DFT results

Within r²SCAN, BaPtH6 in R-3m (remark: the crystal is unstable) is found to have an energy to give off H2 of -0.13 eV per molecule.
Li4RuH5 in I4/m was studied in r²SCAN (remark: the crystal is unstable), where its energy to give off H2 equals 1.28 eV per molecule.
Within r²SCAN, Li3RhH4 in Cmcm is found to have an energy to give off H2 of 1.36 eV per molecule and a mass that the first step gives off as H2 of 0.86 %.
α-NaAlH4 was studied in r²SCAN, where its energy to give off H2 equals 0.32 eV per molecule and its mass that the first step gives off as H2 equals 2.24 %.